Computed values

compound; space group; theory; result
CsAgSrCl4; P2_1/m, No. 11; r2SCAN+rVV10; "nearest neighbours (Ag–Cl) 2.46 Å; nearest neighbours (Sr–Cl) 2.89 Å; nearest neighbours (Cs–Cl) 3.28 Å"
Ba4Co3NbO12; P1, No. 1; r2SCAN+U; "elastic constant (C45) 0.5 GPa; elastic constant (C46) -0.8 GPa; elastic constant (C56) 1.7 GPa"
Al3CrS6; R3, No. 146; r2SCAN; "gap slope with pressure 2.7 meV/GPa; theoretical gap slope with log volume -0.21 eV; theoretical least direct gap slope with log volume 0.35 eV; log moment slope with log volume 0.24; hydrostatic bulk modulus 78.6 GPa"
Bi3InTe6; Cmc2_1, No. 36; r2SCAN+rVV10; "nearest neighbours (In–Te) 2.76 Å; nearest neighbours (Bi–Te) 3.13 Å"
HfRhCuSn; F-43m, No. 216; r2SCAN; "reflectance (450 nm) 41 %; reflectance (550 nm) 47 %; reflectance (633 nm) 46 %; reflectance (650 nm) 49 %"
Rb4Sc3USe8; R-3m, No. 166; HSE06; theoretical band gap 0.7 eV
CuAu3ZnGa; P21/m; r2SCAN; states at Fermi level with spin-orbit coupling 0.25 per eV per atom
ScCo2P2; I4/mmm, No. 139; r2SCAN; "mean Bader basin volume (Sc) 10.4 Å³; mean Bader basin volume (Co) 11.1 Å³; mean Bader basin volume (P) 15.4 Å³"
ordered VSe0.5S1.5; Pm, No. 6; r2SCAN+rVV10; "field gradient Vzz (Se) 10.8 ×10²¹ V/m²; field gradient's asymmetry (Se) 0.91"
Y2Ag2US6; C2/m, No. 12; r2SCAN; "electron density of states mass 3.2 m_e; effective density of conduction states at 300 K 1.4e+20 per cm³; distance to the next conduction band of its spin 0.23 eV; distance to the conduction bottom of the other spin 0.48 eV; hole mass 8.0 m_e; hole density of states mass 4.7 m_e"
Cs2Mo7O22; C2/c, No. 15; r2SCAN; "bulk over shear modulus 1.44; longitudinal sound speed 3.19 km/s; transverse sound speed 1.92 km/s; mean sound speed 2.12 km/s; Debye temperature 252 K; minimum lattice thermal conductivity 0.62 W/(m K)"
tetragonal TlS; I4/mcm; r2SCAN+rVV10 shifted to the HSE06 gap; "refractive index at long wavelengths 2.96; electronic permittivity 8.77; refractive index at 589 nm 3.62; birefringence at long wavelengths 0.199; birefringence at 589 nm 0.034; onset of direct absorption at 1 per μm 1.83 eV"
Sc2FeRh; P4/mmm, No. 123; r2SCAN; "unscreened plasma energy of free electrons 4.47 eV; least unscreened plasma energy over polarisations 4.32 eV; lowest plasmon 12.55 eV; sunlight absorbed by an opaque piece 42 %; daylight through a 10 nm film 29 %; width of hyperbolic range 0.00 eV"
LiBa2Pb6; Fm-3m, No. 225; r2SCAN; "nearest neighbours (Li–Pb) 2.95 Å; nearest neighbours (Ba–Pb) 3.73 Å"
CaY2Te3; Immm, No. 71; r2SCAN+rVV10; states at the Fermi level 0.43 per eV per atom
SrPd4In6; P-6m2, No. 187; r2SCAN; "unscreened plasma energy of free electrons 5.19 eV; least unscreened plasma energy over polarisations 4.21 eV; lowest plasmon 11.10 eV; plasmonic quality −ε1/ε2 at 633 nm 1.0; sunlight absorbed by an opaque piece 28 %; daylight through a 10 nm film 32 %"